Ga₆ZnSiN₈ (P-42m), +2.4% shear strain between [110] and [001] / AM05 / me*: 0.19 m_0